Calculated properties

Si(110) with every atop Si site capped by one H atom, ordered monolayer of the alkene C14H28 (Si-H* + R-CH=CH2 → Si-CH2CH2R*, R = dodecyl), Γ = 3.19 molecules nm⁻², 2/cell / r2SCAN+rVV10 on rev-vdW-DF2 geometries (remark: this kind of calculation missed its lab check; such changes were mostly too negative) / change in work function on coating (the step in the vacuum level, with no band bending) -0.54 eV
bare TiN(100), ordered monolayer of the phosphonic acid C11H25O4P (R-PO(OH)2 → RPO3H* + ½ H2, R = 11-hydroxyundecyl), 3.2 molecules per nm², 2 per cell / BEEF-vdW on rev-vdW-DF2 geometries (remark: this kind of calculation missed its lab check; such changes were mostly too negative) / change in work function on coating 1.06 eV
Ag(111) (clean surface), ordered monolayer of C6H6O (R-OH → RO* + ½ H2, R = phenyl), Γ = 3.47 molecules nm⁻², 1/cell / BEEF-vdW on rev-vdW-DF2 geometries (remark: this kind of calculation missed its lab check; such changes were mostly too negative) / change in work function on coating 0.15 eV
adsorbate-free β-phase Ga2O3(010), ordered monolayer of the amine C10H6F17N (R-NH2 → RNH2*, R = 1H,1H,2H,2H-perfluorodecyl), Γ = 2.91 molecules nm⁻², 2/cell / rev-vdW-DF2 (remark: this kind of calculation missed its lab check; such changes were mostly too negative) / change in work function on coating (the step in the vacuum level, with no band bending) -1.35 eV
uncoated wurtzite-phase ZnO (10-10), ordered monolayer of the thiol C2H6S (R-SH → RS* + H*, R = ethyl, H* on a surface anion), Γ = 4.47 molecules nm⁻², 3/cell / BEEF-vdW on rev-vdW-DF2 geometries (remark: this kind of calculation missed its lab check; such changes were mostly too negative) / change in work function on coating (the step in the vacuum level, with no band bending) -0.71 eV
bare Re(0001), ordered monolayer of the carboxylic acid C13H26O2 (R-COOH → RCOO* + ½ H2, R = dodecyl), 4.36 molecules per nm², 2 per cell / BEEF-vdW on rev-vdW-DF2 geometries (remark: this kind of calculation missed its lab check; such changes were mostly too negative) / change in work function on coating -1.60 eV
Rh(111) (clean surface), ordered monolayer of the sulfonic acid C6H6O3S (R-SO3H → RSO3* + ½ H2, R = phenyl), Γ = 3.22 molecules nm⁻², 1/cell / rev-vdW-DF2 (remark: this kind of calculation missed its lab check; such changes were mostly too negative) / change in work function on coating -2.50 eV
bare rutile TiO2(110), ordered monolayer of the phosphonic acid C11H26NO3P (R-PO(OH)2 → RPO3H* + H*, R = 11-aminoundecyl, H* on a surface anion), Γ = 5.23 molecules nm⁻², 2/cell / rev-vdW-DF2 (remark: this kind of calculation missed its lab check; sensitive to the slab's thickness; such changes were mostly too negative; not every molecule is bonded to the surface; protons moved, so the layer isn't quite the equation's product) / change in work function on coating (the step in the vacuum level, with no band bending) -1.18 eV
Al(111) (clean surface), ordered monolayer of the carboxylic acid C7HF5O2 (R-COOH → RCOO* + ½ H2, R = pentafluorophenyl), Γ = 4.15 molecules nm⁻², 2/cell / r2SCAN+rVV10 on rev-vdW-DF2 geometries (remark: this kind of calculation missed its lab check; such changes were mostly too negative; a thicker slab binds a little more weakly) / change in work function on coating 0.01 eV
bare AlN(10-10), ordered monolayer of the thiol C6H5F9S (R-SH → RS* + H*, R = 1H,1H,2H,2H-perfluorohexyl, H* on a surface anion), 2.16 molecules per nm², 1 per cell / rev-vdW-DF2 (remark: this kind of calculation missed its lab check; such changes were mostly too negative) / change in work function on coating (the step in the vacuum level, with no band bending) -0.20 eV
W(110) (clean surface), ordered monolayer of the carboxylic acid C12H24O2 (R-COOH → RCOO* + ½ H2, R = undecyl), Γ = 4.72 molecules nm⁻², 1/cell / BEEF-vdW on rev-vdW-DF2 geometries (remark: this kind of calculation missed its lab check; such changes were mostly too negative; a carboxylate has bent over, and binds through its carbon too) / change in work function on coating -0.97 eV
4H-SiC(0001), with one OH on each top Si atom, ordered monolayer of the silanetriol C11H26O3Si (O-H* + R-Si(OH)3 → O-Si(OH)2R* + H2O, R = undecyl), 4.07 molecules per nm², 1 per cell / optB88-vdW on rev-vdW-DF2 geometries (remark: this kind of calculation missed its lab check; on the hexagonally stacked one of this polytype's two terraces; such changes were mostly too negative; the silanes aren't cross-linked; the uncoated slab has two close forms, which differ in work function) / change in work function on coating (the step in the vacuum level, with no band bending) 0.73 eV
bare α-Al2O3(0001), ordered monolayer of the thiol C7H8S (R-SH → RS* + H*, R = benzyl, H* on a surface anion), 2.56 molecules per nm², 1 per cell / BEEF-vdW on rev-vdW-DF2 geometries (remark: this kind of calculation missed its lab check; such changes were mostly too negative) / change in work function on coating (the step in the vacuum level, with no band bending) -0.90 eV
bare rutile SnO2(110), ordered monolayer of the phosphonic acid C12H27O3P (R-PO(OH)2 → RPO3H* + H*, R = dodecyl, H* on a surface anion), Γ = 4.66 molecules nm⁻², 2/cell / r2SCAN+rVV10 on rev-vdW-DF2 geometries (remark: this kind of calculation missed its lab check; sensitive to the slab's thickness; such changes were mostly too negative; not every molecule is bonded to the surface) / change in work function on coating (the step in the vacuum level, with no band bending) -2.14 eV
Nb(110) (clean surface), ordered monolayer of the phosphonic acid C18H39O3P (R-PO(OH)2 → RPO3H* + ½ H2, R = octadecyl), Γ = 4.34 molecules nm⁻², 1/cell / rev-vdW-DF2 (remark: this kind of calculation missed its lab check; such changes were mostly too negative) / change in work function on coating -2.31 eV
bare rutile GeO2(110), ordered monolayer of C6H6O (R-OH → RO* + H*, R = phenyl, H* on a surface anion), Γ = 2.8 molecules nm⁻², 1/cell / rev-vdW-DF2 (remark: this kind of calculation missed its lab check; sensitive to the slab's thickness; such changes were mostly too negative) / change in work function on coating (the step in the vacuum level, with no band bending) -1.16 eV
Ru(0001) (clean surface), ordered monolayer of the alkyne C12H5F17 (R-C≡CH → RCC* + ½ H2, R = 1H,1H,2H,2H-perfluorodecyl), Γ = 2.65 molecules nm⁻², 1/cell / rev-vdW-DF2 (remark: this kind of calculation missed its lab check; such changes were mostly too negative) / change in work function on coating 0.41 eV
bare Ni(111), ordered monolayer of the phosphonic acid C11H25O3P (R-PO(OH)2 → RPO3H* + ½ H2, R = undecyl), 3.85 molecules per nm², 1 per cell / r2SCAN+rVV10 on rev-vdW-DF2 geometries (remark: this kind of calculation missed its lab check; such changes were mostly too negative) / change in work function on coating -1.00 eV
bare GaN(10-10), ordered monolayer of the phosphonic acid C6H7O3P (R-PO(OH)2 → RPO3H* + H*, R = phenyl, H* on a surface anion), 3.04 molecules per nm², 1 per cell / r2SCAN+rVV10 on rev-vdW-DF2 geometries (remark: this kind of calculation missed its lab check; such changes were mostly too negative; protons moved, so the layer isn't quite the equation's product) / change in work function on coating (the step in the vacuum level, with no band bending) 0.41 eV
bare Ta(110), ordered monolayer of the alkyne C14H26 (R-C≡CH → RCC* + ½ H2, R = dodecyl), 3.72 molecules per nm², 2 per cell / rev-vdW-DF2 (remark: this kind of calculation missed its lab check; such changes were mostly too negative) / change in work function on coating -1.01 eV
Pt(111) (clean surface), ordered monolayer of the thiol C6H5F9S (R-SH → RS* + ½ H2, R = 1H,1H,2H,2H-perfluorohexyl), Γ = 3.75 molecules nm⁻², 1/cell / r2SCAN+rVV10 on rev-vdW-DF2 geometries (remark: this kind of calculation missed its lab check; such changes were mostly too negative) / change in work function on coating -0.35 eV
clean RuO2(110) surface, ordered monolayer of the phosphonic acid C6H7O3P (R-PO(OH)2 → RPO3H* + H*, R = phenyl, H* on a surface anion), Γ = 2.55 molecules nm⁻², 1/cell / r2SCAN+rVV10 on rev-vdW-DF2 geometries (remark: this kind of calculation missed its lab check; r2SCAN+rVV10's magnetism here may be an artefact; such changes were mostly too negative; without spin, though the layer may be magnetic) / change in work function on coating -0.98 eV
clean RuAl(110) surface, ordered monolayer of the carboxylic acid C12H24O2 (R-COOH → RCOO* + ½ H2, R = undecyl), Γ = 5.32 molecules nm⁻², 2/cell / rev-vdW-DF2 (remark: this kind of calculation missed its lab check; r2SCAN+rVV10's magnetism here may be an artefact; such changes were mostly too negative) / change in work function on coating -1.53 eV
bare hex-La2O3(0001), ordered monolayer of the amine C12H27N (R-NH2 → RNH2*, R = dodecyl), Γ = 3.74 molecules nm⁻², 2/cell / BEEF-vdW on rev-vdW-DF2 geometries (remark: this kind of calculation missed its lab check; such changes were mostly too negative) / change in work function on coating (the step in the vacuum level, with no band bending) -1.13 eV